Computed values

(101) surface of α-cristobalite SiO₂ with 4.9 Q³ silanols/nm², loss peak (mostly the bend of OH bonded to Hf and Si) in the infrared difference spectrum (after less before, reacting groups only, field normal to the surface, 20 cm-1 line width) of the step O-HfI3* + H2O → O-HfI2(OH)* + HI (earlier: HfI4 binds at O-H and loses I as HI), in-plane cell area of 1.6 nm²
functional: r²SCAN+rVV10
remark: not checked against measurements; the product may have lower forms
loss of infrared intensity per cell, expressed as that of a single line of equal height: 110 km/mol

bare Mo(110), loss peak (mostly the antisymmetric C-H stretch of CH3 bonded to N) in the infrared difference spectrum (after less before, reacting groups only, field normal to the surface, 20 cm-1 line width) of the step NMe2* + H* → HNMe2 (earlier: HNMe2 dissociates at a bond to H), 1.1 nm² cell
functional: r²SCAN+rVV10
remark: not checked against measurements; the product may have lower forms
loss of infrared intensity per cell, expressed as that of a single line of equal height: 1.1 km/mol

β-Si₃N₄(0001) functionalized with NH₂ at 6.0/nm² and NH at 6.0/nm², loss peak (mostly the rock of CH3 bonded to N) in the infrared difference spectrum (after less before, reacting groups only, field normal to the surface, 20 cm-1 line width) of the step N-Hf(NH2)(NEtMe)2* + NH3 → N-Hf(NH2)2(NEtMe)* + HNEtMe (earlier: Hf(NEtMe)4 binds at N-H and loses NEtMe as HNEtMe, then NH3 replaces the grafted group's NEtMe with NH2, releasing HNEtMe), in-plane cell area of 1.5 nm²
functional: r²SCAN+rVV10
remark: not checked against measurements; the product may have lower forms
loss of infrared intensity per cell, expressed as that of a single line of equal height: 5.0 km/mol

hydroxylated α-Al₂O₃(0001) (15.3 bridging OH/nm²), loss peak (mostly the O-H stretch of hydrogen-bonded OH bonded to two Al) in the infrared difference spectrum (after less before, reacting groups only, field normal to the surface, 20 cm-1 line width) of the step O-H* + (O)2HfCl2* → (O)3HfCl* + HCl (earlier: HfCl4 binds at O-H and loses Cl as HCl, then the grafted group loses Cl as HCl to another O-H), in-plane cell area of 1.4 nm²
functional: r²SCAN+rVV10
remark: not checked against measurements; the product may have lower forms
loss of infrared intensity per cell, expressed as that of a single line of equal height: 74 km/mol